Simulation summary

We ran transition-state theory on HSE06-D3(BJ)//r²SCAN+rVV10 on the etch step (*O)2SiF(OH) + HF(g) + H2O(g) → (*O)SiF2(OH) + *OH + H2O(g) (HF breaking the Si-O back bond, with H2O as the proton's relay) on amorphous SiO2 with an OH coverage of 4.1 nm⁻² (four-coordinate silicon site, initial bond distances 1.59 Å to fluorine and 1.59, 1.61 and 1.63 Å to oxygen, 1.45 nm² cell) (remark: r2SCAN+rVV10 missed its lab check on barriers; one patch of a glass that a learned potential made; one site of one small amorphous model; the products lie above the transition state; the reference surface relaxed to a lower form; the surface is metastable, as it has a lower form) and found that its log10 of the rate constant of crossing the barrier in s⁻¹ (from an intermediate, 25 °C) is 7.0, its log10 of the rate constant of crossing the barrier in s⁻¹ (from an intermediate, 250 °C) is 10.1 and its log10 of the rate constant of crossing the barrier in s⁻¹ (from an intermediate, 600 °C) is 11.9. When the reaction GeCl2(g) + Cl* → GeCl3* (insertion in a surface bond) at a surface Si atom on Cl-terminated Si(110) (1.25 nm² supercell) is calculated with transition-state theory on HSE06-D3(BJ)//r²SCAN+rVV10 with a ωB97M-V cluster correction (remark: not checked against measurements; includes the strain of a crowded layer), the log10 of the rate constant of crossing the barrier in s⁻¹ (from the adsorbed state, 800 °C) is 1.1 and the log10 of the rate constant of crossing the barrier in s⁻¹ (from the adsorbed state, 1000 °C) is 2.8.